Simulation summary

Crystal  Symmetry  Case  Theory  Remark  Ionization energy [eV]
double perovskite Ba2ZnWO6  -  (100) facet, terminated by O over 2 Ba, from the bulk band edges  hybrid DFT (HSE06)  -  4.83
Cs6GaSb3  #11  (100) facet, terminated by Cs over Cs and Cs, from the bulk band edges  r2SCAN+rVV10  -  2.13
BaCaGa4O8  Imm2  (010) surface, ending in Ga2O3 over Ga2O3, from the bulk band edges  DFT (r2SCAN)  -  7.05
Gd2NiO4  #139  (101) facet, terminated by NiO over O, from the bulk band edges  r2SCAN+U  -  4.13
FeIn3Ti2O10  #4  (101) facet, terminated by O over O and TiO2, from the bulk band edges  r2SCAN+U  -  6.87
Ga3AlN4  P-43m  (110) surface, ending in Ga2N2 over GaAlN2, from the bulk band edges  hybrid DFT (HSE06)  -  6.71
WSi2O6  C2/c  (11-1) surface, ending in O over Si, from the bulk band edges  r2SCAN+U  -  6.98
Gd2ZrO5  Cmcm  (110) surface, ending in 2 O over O, from the bulk band edges  DFT (r2SCAN)  -  5.84
CuPt-type In0.5Ga0.5P  -  (01-18) facet, terminated by InGaP over P, from the bulk band edges  hybrid DFT (HSE06)  -  5.40
rock salt LaN  #225  (210) facet, terminated by LaN over LaN, from the bulk band edges  hybrid DFT (HSE06)  -  3.05
Ca2InRhO6  #14  (10-1) facet, terminated by O over O, O and Ca2InRh, from the bulk band edges  DFT (r2SCAN)  -  5.42
Ca3SiN3F  #15  (001) facet, terminated by CaF over N, from the bulk band edges  DFT (r2SCAN)  The ionisation energy lies outside the usual range, so it may be wrong  1.52
Ba8Bi4OF2  #139  (101) facet, terminated by Ba over Bi, Ba and F, from the bulk band edges  hybrid DFT (HSE06)  -  2.61
SrMg2P2  #164  (10-11) facet, terminated by Mg over P, from the bulk band edges  hybrid DFT (HSE06)  -  4.11
La2MgO4  #64  (111) facet, terminated by O over O and La, from the bulk band edges  hybrid DFT (HSE06)  -  5.31
Ag3Ga2AlSe6  #82  (105) facet, terminated by GaSe over Se, GaSe, Ag, Se, Ag and GaSe, from the bulk band edges  hybrid DFT (HSE06)  -  6.14
rock salt CaSe  -  (110) facet, terminated by CaSe over CaSe, from the bulk band edges  hybrid DFT (HSE06)  -  5.27
Cd3BeS4  I-42m  (001) surface, ending in half a plane of Cd over 2 S, from the bulk band edges  hybrid DFT (HSE06)  -  6.05
Na2SrMg(PO4)2  #15  (001) facet, terminated by a half-occupied layer of Sr over O, from the bulk band edges  DFT (r2SCAN)  -  5.94
C4H14Br4N2Pb  #2  (112) facet, terminated by 2 Br over H7Br, from the bulk band edges  hybrid DFT (HSE06)  -  6.18
double perovskite Ba2ZnMoO6  -  (100) facet, terminated by ZnMoO4 over O, from the bulk band edges  DFT (r2SCAN)  -  7.01
vendidaite (Al2(SO4)(OH)3Cl·6H2O)  -  (31-1) facet, terminated by H (out of O2H3) over 2 H, a half-occupied layer of O, H, O2H2 (out of O2H3) and OH, from the bulk band edges  r2SCAN+rVV10  -  7.77
CsSbClF3  I-42m  (112) surface, ending in Cs over 2 Cl, from the bulk band edges  hybrid DFT (HSE06)  -  6.05
double perovskite Sr2YbSbO6  -  (001) facet, terminated by O over 2 Sr, from the bulk band edges  DFT (r2SCAN)  -  3.75